{"compound": "Ir(CH2CHCH2)2* -> Ir(CH2CHCH2)(CH2CHCH)* + H* on IrSi(011) with Si termination, in the b < a < c setting", "method": "harmonic transition-state theory on rev-vdW-DF2", "remark": "this method missed its lab check on barriers", "log10 of the forward rate constant in s⁻¹ at 200 °C": 5.8, "log10 of the forward rate constant in s⁻¹ at 300 °C": 7.3, "log10 of the forward rate constant in s⁻¹ at 400 °C": 8.3, "log10(k_rev/s⁻¹) at 300 °C, per site at unit coverages": 5.7}
{"compound": "reduced-density amorphous InGaZnO4 (ρ = 4.75 g cm⁻³)", "system": "O atom (bonded to 1 Ga and 2 Zn; 2.95 Å from the defect) at an O vacancy holding two H (charge 0; as two H on metals; the missing O was bonded to 1 In and 3 Zn; nearest metals Zn at 1.9 Å, In at 2.0 Å, Zn at 2.1 Å, Zn at 2.9 Å and Zn at 3.1 Å)", "method": "r²SCAN", "remark": "not checked against measurements; a learned potential made the glass; with the core hole its sign may differ", "initial-state O 1s core-level shift (CLS) from the mean O binding energy in the defect-free film [eV]": -0.60, "O 1s binding energy shift in the initial-state approximation, relative to the same atom without the defect [eV]": 0.05}
{"compound": "lone Cu adatom on the Pb-alloyed Ru(0001) surface, with Pb in 25% of top-layer sites", "method": "transition-state theory on r2SCAN+rVV10 with PBEsol's prefactor", "remark": "not checked against measurements; the slab's magnetism may be an artefact; the added element's arrangement is assumed", "hopping rate per path in the easiest direction at 25 °C [s⁻¹]": 79, "hopping rate per path in the easiest direction at 100 °C [s⁻¹]": 12000, "hopping rate per path in the easiest direction at 250 °C [s⁻¹]": 3.6e+06, "hopping rate per path in the easiest direction at 400 °C [s⁻¹]": 8.5e+07}
{"compound": "amorphous Si3N4 with 4.3×10¹⁴ cm⁻² NH2 and 4.3×10¹⁴ cm⁻² NH", "system": "reaction N-H* + Ru(EtCp)2 → N-Ru(EtCp)* + EtCpH (Ru(EtCp)2 = bis(ethylcyclopentadienyl)ruthenium) at a full inhibitor layer of butyltrihydroxysilane (bound by Si(nBu)(OH)3 + NH2* → SiC4H11O3* + NH3; 3.4 per nm²), cell footprint 1.16 nm²", "method": "optB88-vdW//r2SCAN+rVV10", "remark": "not checked against measurements; from a constrained structure, not a true saddle; its edge-sharing tetrahedra may be unusually reactive; one patch of a glass that a learned potential made; the slab has a lower form", "TS energy relative to separated reactants [eV]": 5.30, "ΔE‡ (from the adsorbed state) [eV]": 6.55, "TS energy on the inhibited surface relative to that on the uninhibited surface, each at its best site [eV]": 4.01}
{"compound": "praseodymium-doped HfO2 in the polar Pca2_1 phase, Pr on 12.5% of cation sites with compensating V_O on 3.12% of O sites", "system": "cell and ions relaxed to zero stress, single Hf28Pr4O62 SQS cell, single-domain state, 1 along the long axis, 3 along P measured from the fluorite phase", "method": "r2SCAN+rVV10", "remark": "not checked against measurements; the polar phase is strongly distorted", "elastic constant C44 [GPa]": 78, "elastic constant C55 [GPa]": 66, "elastic constant C66 [GPa]": 87}
{"compound": "polar orthorhombic (Pca21) Hf0.5Zr0.5O2 with Gd on 6.25% of the cation sites and compensating vacancies on 1.56% of the O sites", "system": "(111) film at 0% biaxial strain, one quasi-random Hf15Zr15Gd2O63 cell, single domain, axis 1 the long one and 3 along the polarization as counted from fluorite", "method": "GGA-PBEsol", "remark": "not checked against measurements", "piezoelectric stress constant e33 [C/m²]": -1.33, "piezoelectric stress constant e31 [C/m²]": -1.26, "piezoelectric stress constant e32 [C/m²]": -1.50, "piezoelectric stress constant e15 [C/m²]": -0.19, "piezoelectric stress constant e24 [C/m²]": 0.71}
{"compound": "Al0.67Sc0.33N in the NaCl (B1) structure containing 2.08% indium on the metal sites", "system": "σ = 0, single SQS configuration, Al31Sc16InN48", "method": "HSE06 on r2SCAN+rVV10 geometries", "remark": "the same calculation in r2SCAN+rVV10 missed its lab check", "total energy difference with respect to the wurtzite phase [meV per formula unit]": 124.4}
{"compound": "Ti(N(CH3)2)3Cp adsorbed on N/Ti-terminated TiN(100)", "method": "RPBE//rev-vdW-DF2", "remark": "the same calculation in rev-vdW-DF2 missed its lab check", "energy of formation from gaseous Ti(N(CH3)2)3Cp [eV]": 0.73, "reaction energy to form it from solid titanium and gaseous CH4, NH3 and H2 [eV]": 12.55}
{"compound": "baddeleyite (ZrO2)", "system": "chlorine on the oxygen site (Cl_O), charge 0, spin 1/2, on the O site with 3 Zr at a mean 2.09 Å, about C1 symmetry, nucleus: Zr with 7 O at 2.06 to 2.28 Å, 3.12 Å from the atom with the most spin", "method": "DD-PBE0 on HSE06 geometries", "remark": "not checked against measurements", "⁹¹Zr nuclear quadrupole coupling constant (NQCC) [MHz]": -8.50}
{"compound": "α-quartz SiO2", "space_group": "P3221", "system": "Hf on Si's site next to a vacancy of Si, charge 0, atom: Hf with 6 O at 1.89 to 2.77 Å, part of the defect", "method": "r2SCAN ΔSCF", "remark": "such values missed their lab check, which had only other elements; the frozen core may make Hf's shifts 10 to 20% too large", "Hf 4f core-level binding energy shift relative to substitutional Hf on the Si site in charge state 0 [eV]": 0.45, "initial-state contribution to the Hf 4f core-level shift relative to substitutional Hf on the Si site in charge state 0 [eV]": 0.60, "final-state contribution to the Hf 4f core-level shift relative to Hf on the Si site in charge state 0 [eV]": -0.15}
{"compound": "amorphous InZnO_x (In/Zn = 1/3)", "system": "O atom (bonded to 4 Zn at 1.92 to 2.17 Å), defect-free quenched configuration #1", "method": "HSE06 on r2SCAN geometries", "remark": "such values missed their lab check; a learned potential made the glass", "electric quadrupole coupling constant C_Q of the O-17 nucleus [MHz]": -2.18}
{"compound": "bare Mo(110)", "system": "N atom (in C8H24N4Ta; bonded to 2 C and Ta; one of 2 alike) of reacted Ta(NMe2)5 (split into C8H24N4Ta (on Mo) and C2H6N (on Mo)), coverage 0.89 per nm²", "method": "r2SCAN ΔSCF on r2SCAN+rVV10 geometries", "remark": "its lab check passed, but had no case like this; other products may be lower; the hole is probably overscreened in this small cell; a charge-transfer final state, so the main line may lie higher", "N 1s core-electron binding energy (CEBE) from E_F on a scale anchored to one measured line [eV]": 398.04}
{"compound": "wz-Al0.83Sc0.17N with O impurities on 12.5% of anion lattice sites, compensated by vacancies on 4.17% of cation lattice sites", "system": "σ = 0, single SQS configuration, Al38Sc8N42O6", "method": "r2SCAN+rVV10", "cell volume normalised by the number of cation sites [Å^3]": 21.82, "c/a ratio": 1.559, "u_avg (wurtzite internal parameter)": 0.3906}
{"compound": "In2O3 in the amorphous state", "system": "O atom (neighbours In at 2.14 Å (which has 5 O), In at 2.14 Å (5 O), In at 2.15 Å (5 O), In at 2.23 Å (5 O)), quenched structure 4, no defects, broadening of 1 eV, energy axis shifted so the ZnO peak matches experiment", "method": "LAK with a full core hole on r2SCAN geometries", "remark": "such values missed their lab check; a learned potential made the glass", "O K-edge absorption onset at a cross section of 0.25 Mb [eV]": 531.47, "centre of gravity of the oxygen K-edge X-ray absorption spectrum over 528–548 eV [eV]": 538.55, "position of the 1st of 2 absorption peaks at the O K edge [eV]": 533.2, "energy of the 2nd of 2 maxima in the oxygen K-edge X-ray absorption spectrum [eV]": 538.8}
{"compound": "diamond cubic Si", "space_group": "Fd-3m", "system": "Au on Si's site next to interstitial H, charge 0, spin 1, about Cs symmetry, nucleus: Si with 3 Si at 2.33 to 2.35 Å and 1 Au at 2.48 Å, 2.48 Å from the atom with the most spin, mean of 2 alike", "method": "DD-PBE0 on HSE06 geometries", "remark": "the ground state is unsure", "site spin magnetisation (Voronoi-cell integration) [electrons]": 0.256}
{"compound": "initially bare Pt(111), after adsorbing 7.5 I per nm²", "system": "reaction 1/2 I2(g) → I(surface), 0.80 nm² cell", "method": "rev-vdW-DF2//r2SCAN+rVV10", "remark": "r2SCAN+rVV10 missed its lab check; a rebuilt layer, which a real surface needn't reach; r2SCAN+rVV10's magnetism here may be an artefact", "average ΔE of reaction over the coverage range from zero to the present coverage [eV]": -1.24, "average reaction energy from 5.0 per nm² to this coverage [eV]": -0.45}